At the ωB97M-V//r2SCAN+rVV10 level, the reaction Ga(CH3)* + F* + Al(CH3)3(g) → Ga(CH3)2* + AlF(CH3)2(g) at a top Ga atom (originally bonded to 3 F and 2 O) on fluorinated beta-Ga2O3(010), 11.6 F/nm² (1.37 nm² cell) (remark: not checked against measurements; a state may be metastable; the surface is metastable, as it has a lower form) shows a ΔE_uptake of the ligand of 0.09 eV.

According to ωB97M-V//r2SCAN+rVV10, the reaction ZrI3* + F* + HI(g) → ZrI4* + HF(g) at a top Zr atom (originally bonded to 6 F) on β-phase ZrF4(100) (1.54 nm² cell) (remark: not checked against measurements) has a ΔE_uptake of the ligand of 1.23 eV.

According to RPBE//r2SCAN+rVV10, the reaction La* + F* + HBr(g) → LaBr* + HF(g) at a top La atom (originally bonded to 9 F) on LaF3(0001) slab (1.33 nm² cell) (remark: not checked against measurements) has a ΔE_uptake of the ligand of 0.05 eV.

According to rev-vdW-DF2//r2SCAN+rVV10, the reaction Ni* + F* + Al(CH3)3(g) → Ni(CH3)* + AlF(CH3)2(g) at a top Ni atom (originally bonded to 5 F) on NiF2(110) slab (1.20 nm² cell) (remark: not checked against measurements) has a ΔE_uptake of the ligand of -0.27 eV.

At the HSE06-D3(BJ)//r2SCAN+rVV10 level, the reaction Ga* + F* + Hhfac(g) → Ga(hfac)* + HF(g) at a top Ga atom (originally bonded to 3 N and 3 F) on GaN(0001), with three F for every four top Ga atoms (1.40 nm² cell) (remark: not checked against measurements; the polar slab has an unscreened field) shows a ΔE_uptake of the ligand of -1.31 eV.

According to HSE06-D3(BJ)//r2SCAN+rVV10, the reaction Ni* + Cl* + Hacac(g) → Ni(acac)* + HCl(g) at the added Ni atom (originally bonded to 4 Cl) on NiCl2(10-14) with a single NiCl2 unit added (1.44 nm² cell) (remark: not checked against measurements) has a ΔE_uptake of the ligand of -0.64 eV.

At the HSE06-D3(BJ)//r2SCAN+rVV10 level, the reaction Al* + PMe3(g) → Al(PMe3)* at a top Al atom (originally bonded to 2 O and 2 F) on am-Al2O3 with 7.2 F per nm² of surface (1.11 nm² cell) (remark: not checked against measurements; one patch of a glass that a learned potential made; the surface is metastable, as it has a lower form) shows a ΔE_uptake of the ligand of -1.79 eV.

At the HSE06-D3(BJ)//r2SCAN+rVV10 level, the reaction Hf* + F* + C2H6(g) → Hf(C2H5)* + HF(g) at a top Hf atom (originally bonded to already come out onto the surface, 6.3 Å from its site, and has 6 F) on fluorinated m-HfO2(-111), F areal density 18.3 × 10¹⁴ cm⁻² (in a rebuilt form of the surface, 1.31 nm² cell) (remark: not checked against measurements; the surface has many rebuilt forms, and lower ones may exist; the surface is metastable, as it has a lower form) shows a ΔE_uptake of the ligand of 2.25 eV.